| formula | system | method | remark | common logarithm of the fraction of sites occupied by the intact molecule at equilibrium at 250 °C, disregarding reactions |
|---|---|---|---|---|
| bare ruthenium(0001) | bis(diethylamino)silane adsorbed on a full inhibitor layer of butanethiol (bound by BuSH → C4H9S* + ½ H2; 5.7 per nm²), less one molecule per cell,, cell footprint 1.57 nm², gas pressure set to 10 Pa | transition-state theory on optB88-vdW//r2SCAN+rVV10 | not checked against measurements; with estimated vibrations | -7.0 |
| non-crystalline HfO₂ with 6.7 OH nm⁻², on which O-H* + MoOF₄ → O-MoOF₃* + HF has taken place | H2 adsorbed, cell footprint 1.19 nm², gas pressure set to 10 Pa | transition-state theory on optB88-vdW//r2SCAN+rVV10 | not checked against measurements; one patch of a glass that a learned potential made; the precursor's own reaction is doubtful | -7.7 |